Formula	Symmetry	Method	G [GPa]	Modulus of elasticity in tension [GPa]	Poisson ratio (ν)	Crystallographic density D_x [g/cc]	Bulk modulus [GPa]	Universal anisotropy index A^U
CuPdPt6	Fm-3m, #225	r2SCAN	76.5	208	0.36	18.8	250	0.29